Simulation summary

aqueous-phase H2O2 oxidation of the Si-Si bond in a Si(OH)3-Si(SiH3)(GeH3)2 cluster representing SiGe, with 3 extra water molecules treated explicitly, 1 mol L⁻¹ etchant, oxidation via a multistep mechanism
functional: PBE0-D3(BJ)/SMD//B3LYP-D4
remark: this method missed its lab check; the change with temperature is unreliable
log₁₀(k_TST/s⁻¹) per bond (80 °C, [etchant] = 1 M): -1.1

Si–Si bond rupture in aqueous medium with OH⁻ as the etching species (silicon represented by the cluster Si(SiH3)F2–SiH3), associative pathway, 4 additional explicit waters, etchant concentration 1 mol/L
functional: LC-ωPBE-D3(BJ)/SMD//B3LYP-D4
remark: this method missed its lab check; the change with temperature is unreliable
log₁₀(k_TST/s⁻¹) per bond (80 °C, [etchant] = 1 M): 4.2

Si-N bond-breaking reaction in wet etching of silicon nitride by aqueous F⁻ (cluster model Si(NH2)2(OH)-NHSiH3), no extra explicit waters, [etchant] = 1 mol/L, by an associative mechanism
functional: LC-ωPBE-D3(BJ)/SMD//B3LYP-D4
remark: this method missed its lab check; the change with temperature is unreliable; with so few waters the barrier may be far off; ωB97M-V's Si-N barriers are far below those from measured etch rates
log₁₀(k_TST/s⁻¹) per bond (80 °C, [etchant] = 1 M): 0.5

aqueous GeH(SiH3)F-SiH3 + OH⁻ reaction (Ge–Si cleavage, SiGe cluster model), associative pathway, 3 additional explicit waters, etchant concentration 1 mol/L
functional: ωB97M-V/C-PCM//B3LYP-D4
remark: this method missed its lab check; the change with temperature is unreliable; ωB97M-V's barriers for Ge and SiGe are far above those from measured etch rates
log₁₀(k_TST/s⁻¹) per bond (80 °C, [etchant] = 1 M): -2.8

the aqueous oxidation of the Si-Ge bond of SiH(GeH3)2-GeH3 (a cluster model of SiGe) by H2SO5, 3 further explicit waters, etchant at 1 mol/L, its parts already together, one-step oxidation
functional: PBE0-D3(BJ)/SMD//B3LYP-D4
remark: this method missed its lab check; the change with temperature is unreliable; another saddle is lower in this method; ωB97M-V's barriers for Ge and SiGe are far above those from measured etch rates
per-bond log10 TST rate (rate in s⁻¹) for 1 M preassociated etchant at T = 80 °C: -7.5
per-bond log10 TST rate (rate in s⁻¹) for 1 M preassociated etchant at T = 130 °C: -6.2

aqueous cleavage of the Si-O bond of Si(OH)3-OPO(OH)2 (a cluster model of phosphosilicate glass) by HF with HCl, 1 M pre-complexed etchant, +3 explicit H2O, associative route
functional: r2SCAN-D4/SMD//B3LYP-D4
remark: this method missed its lab check; the change with temperature is unreliable
per-bond log10 TST rate (rate in s⁻¹) for 1 M preassociated etchant at T = 80 °C: 6.9

breaking of the Si–H bond in Si(OH)3-H by aqueous NH2O⁻, associative pathway, 3 additional explicit waters, etchant concentration 1 mol/L
functional: r2SCAN-D4/SMD//B3LYP-D4
remark: this method missed its lab check; the change with temperature is unreliable
log₁₀(k_TST/s⁻¹) per bond (80 °C, [etchant] = 1 M): 3.4

the aqueous cleavage of the Si-Si bond of Si(OH)3-SiH2PH2 (a cluster model of phosphorus-doped silicon) by HF2⁻, 3 further explicit waters, etchant at 1 mol/L, associative path
functional: ωB97M-V/C-PCM//B3LYP-D4
remark: this method missed its lab check; the change with temperature is unreliable
log₁₀(k_TST/s⁻¹) per bond (80 °C, [etchant] = 1 M): 3.6

the aqueous cleavage of the Si-N bond of SiH(OH)2-NHSiH3 (a cluster model of silicon nitride) by H2F3⁻, 3 further explicit waters, etchant at 1 mol/L, associative path
functional: r2SCAN-D4/SMD//B3LYP-D4
remark: this method missed its lab check; the change with temperature is unreliable; ωB97M-V's Si-N barriers are far below those from measured etch rates
log₁₀(k_TST/s⁻¹) per bond (80 °C, [etchant] = 1 M): 5.6

the aqueous oxidation of the Ge-H bond of GeH2(SiH3)-H (a cluster model of SiGe) by H2SO5, 3 further explicit waters, etchant at 1 mol/L, its parts already together, one-step oxidation
functional: PBE0-D3(BJ)/SMD//B3LYP-D4
remark: this method missed its lab check; the change with temperature is unreliable; B3LYP-D4 and ωB97M-V disagree, so the saddle may be misplaced; ωB97M-V's barriers for Ge and SiGe are far above those from measured etch rates
per-bond log10 TST rate (rate in s⁻¹) for 1 M preassociated etchant at T = 80 °C: -3.8
per-bond log10 TST rate (rate in s⁻¹) for 1 M preassociated etchant at T = 130 °C: -2.7

TaO(OH)2–OTaO(OH)2 + H2O (aqueous Ta–O cleavage assisted by NH3, Ta2O5 cluster model), 3 additional explicit water molecules, 1 M etchant, hydrolysis
functional: PBE0-D3(BJ)/SMD//B3LYP-D4
remark: this method missed its lab check; the change with temperature is unreliable; rough, as its top isn't a saddle; the metal has fewer neighbors than in many solids, so may react far more easily than its film; the metal may hold too few waters; ωB97M-V's barriers on metals are below measured ones; forms with a further bridge, which can be much lower, were left out
log₁₀(k_TST/s⁻¹) per bond (80 °C, [etchant] = 1 M): 3.9

Si-Si oxidation in Si(SiH3)3-SiH3 (Si cluster model) by aqueous H2O2 + HF, +3 explicit H2O, [preassociated etchant] = 1 M, stepwise oxidation
functional: PBE0-D3(BJ)/SMD//B3LYP-D4
remark: this method missed its lab check; the change with temperature is unreliable
per-bond log10 TST rate (rate in s⁻¹) for 1 M preassociated etchant at T = 80 °C: -5.5

splitting of Ge(OGeH3)2(OH)-OGeH3 (GeO2 model cluster) at the Ge–O bond by H2O2 (its O–O bond remaining unbroken) under aqueous conditions, associative pathway, 3 additional explicit waters, etchant concentration 1 mol/L
functional: r2SCAN-D4/SMD//B3LYP-D4
remark: this method missed its lab check; the change with temperature is unreliable
log₁₀(k_TST/s⁻¹) per bond (80 °C, [etchant] = 1 M): 4.7

reaction of Si(OH)3-OH with HF in water that breaks the Si-O bond, associative pathway, 4 additional explicit waters, etchant concentration 1 mol/L
functional: r2SCAN-D4/SMD//B3LYP-D4
remark: this method missed its lab check; the change with temperature is unreliable
log₁₀(k_TST/s⁻¹) per bond (80 °C, [etchant] = 1 M): 3.6

aqueous cleavage of the Si-O bond of SiF-O at a corner of the cube Si8O12, whose other corners bear H (a cluster model of SiO2) by water, associative reaction in pure water with 3 more waters included explicitly
functional: PBE0-D3(BJ)/SMD//B3LYP-D4
remark: this method missed its lab check; the change with temperature is unreliable
per-bond log10 TST rate (rate in s⁻¹) in water alone at T = 80 °C: 1.7
per-bond log10 TST rate (rate in s⁻¹) in water alone at T = 160 °C: 2.4

HF-containing peracetic acid (aq) oxidation of the Ge-Si bond of GeH2(OH)-SiH3 (SiGe cluster model), +3 explicit H2O, [preassociated etchant] = 1 M, stepwise oxidation
functional: r2SCAN-D4/SMD//B3LYP-D4
remark: this method missed its lab check; the change with temperature is unreliable; ωB97M-V's barriers for Ge and SiGe are far above those from measured etch rates
per-bond log10 TST rate (rate in s⁻¹) for 1 M preassociated etchant at T = 80 °C: -0.9

HCl-mediated Ga–N bond scission in the GaN model cluster GaCl2(H2O)-NH2 in water, with 3 extra waters treated explicitly, 1 mol L⁻¹ preassembled etchant, metal first coordinates the incoming group
functional: ωB97M-V/C-PCM//B3LYP-D4
remark: this method missed its lab check; the change with temperature is unreliable; the metal has fewer neighbors than in many solids, so may react far more easily than its film; the metal may hold too few waters; ωB97M-V's barriers on metals are below measured ones
per-bond log10 TST rate (rate in s⁻¹) for 1 M preassociated etchant at T = 80 °C: 6.8

the aqueous cleavage of the Sc-N bond of Sc(OH)F(H2O)-NHSc(OH)2(H2O) (a cluster model of ScN) by HF with H3O⁺, 3 further explicit waters, etchant at 1 mol/L, its parts already together, a path on which the metal first binds the new group
functional: LC-ωPBE-D3(BJ)/SMD//B3LYP-D4
remark: this method missed its lab check; the change with temperature is unreliable; the metal has fewer neighbors than in many solids, so may react far more easily than its film; the metal may hold too few waters; ωB97M-V's barriers on metals are below measured ones; forms with a further bridge, which can be much lower, were left out
per-bond log10 TST rate (rate in s⁻¹) for 1 M preassociated etchant at T = 80 °C: 4.8

the aqueous cleavage of the Zr-O bond of Zr(OSiH3)2(OH)-OSiH3 (a cluster model of a silicate of Zr) by HCl, 3 further explicit waters, etchant at 1 mol/L, its parts already together, a path on which the metal first binds the new group
functional: ωB97M-V/C-PCM//B3LYP-D4
remark: this method missed its lab check; the change with temperature is unreliable; B3LYP-D4 and ωB97M-V disagree, so the saddle may be misplaced; the metal has fewer neighbors than in many solids, so may react far more easily than its film; the metal may hold too few waters; ωB97M-V's barriers on metals are below measured ones; forms with a further bridge, which can be much lower, were left out
per-bond log10 TST rate (rate in s⁻¹) for 1 M preassociated etchant at T = 80 °C: 3.3

the aqueous oxidation of the Si-H bond of Si(GeH3)3-H (a cluster model of SiGe) by H2O2 with HF, 3 further explicit waters, etchant at 1 mol/L, its parts already together, one-step oxidation
functional: ωB97M-V/C-PCM//B3LYP-D4
remark: this method missed its lab check; the change with temperature is unreliable
per-bond log10 TST rate (rate in s⁻¹) for 1 M preassociated etchant at T = 80 °C: -10.6

Si–H bond scission by HF(aq) in the SiH(SiH3)F–H cluster model of Si, associative pathway, 3 additional explicit waters, etchant concentration 1 mol/L
functional: r2SCAN-D4/SMD//B3LYP-D4
remark: this method missed its lab check; the change with temperature is unreliable
log₁₀(k_TST/s⁻¹) per bond (80 °C, [etchant] = 1 M): 5.7

wet chemical oxidation of the Si-Si bond in silicon (cluster model SiH2(SiH3)-SiH3) by aqueous HO2⁻, 1 additional explicit water molecule(s), etchant 1 mol/L, stepwise oxidation
functional: r2SCAN-D4/SMD//B3LYP-D4
remark: this method missed its lab check; the change with temperature is unreliable; with so few waters the barrier may be far off
log₁₀(k_TST/s⁻¹) per bond (80 °C, [etchant] = 1 M): 7.8

Ti–O bond-breaking reaction of the TiO2 model cluster Ti(OH)3-OTi(OH)3 with AcOH in water, plus 3 explicit H2O, etchant conc. 1 M, route beginning with attachment of the incoming group to the metal
functional: ωB97M-V/C-PCM//B3LYP-D4
remark: this method missed its lab check; the change with temperature is unreliable; rough, as its top isn't a saddle; B3LYP-D4 and ωB97M-V disagree, so the saddle may be misplaced; the metal has fewer neighbors than in many solids, so may react far more easily than its film; the metal may hold too few waters; ωB97M-V's barriers on metals are below measured ones; forms with a further bridge, which can be much lower, were left out
log₁₀(k_TST/s⁻¹) per bond (80 °C, [etchant] = 1 M): 2.6

Si–Si bond breaking by HF attack on SiH2(SiH3)-SiH3 in water (cluster model for Si), 4 additional explicit water molecules, 1 M etchant, direct pathway without adduct formation
functional: ωB97M-V/C-PCM//B3LYP-D4
remark: this method missed its lab check; the change with temperature is unreliable
log₁₀(k_TST/s⁻¹) per bond (80 °C, [etchant] = 1 M): -5.9